compound & system & functional & remark & smallest bonded Mo–Mo distance [angstrom] & longest Mo–Mo bond [angstrom] & Mo–F bond length to the adsorbate [angstrom] \\
\hline
bare Mo(110) surface & surface Mo atom (bonded to 10 Mo, and to F of the adsorbate; 0.1 Å above the adsorbate-free surface's top heavy atom; one of 5 alike) beside intact adsorbed WF6, at a coverage of 0.89/nm² & r²SCAN+rVV10 & partly dissociated, with a bond stretched by over 18%; at best metastable, as a reacted form is lower & 2.69 & 3.33 & 2.18 \\